## InGaZnO₄ quenched into the amorphous state at 3 K ps⁻¹, Ga atom (bonded to 4 O; 3.48 Å from the defect) at an O vacancy holding one H (charge -1; as H on metal; the missing O was bonded to 3 Ga; nearest metals Ga at 1.9 Å, Ga at 2.4 Å, Ga at 2.5 Å, Ga at 2.7 Å and Zn at 3.4 Å)
r2SCAN results
remark: not checked against measurements; a learned potential made the glass; it may ionize in a larger cell; metals trap two of the electrons, and in HSE06 such forms are almost never as stable as charge +1; without the cell's charged background, about 0.2 eV higher per unit of positive charge; with the core hole its sign may differ
Ga 1s binding energy shift in the initial-state approximation, relative to the Ga mean in the pristine film: 0.19 eV
Ga 1s binding energy shift without final-state effects, relative to the same atom in the absence of the defect: 0.08 eV